Calculated properties

rhombohedral Sr5ZrTi4O15 in #166, (01-12) surface by r2SCAN → surface energy 1.2 J/m^2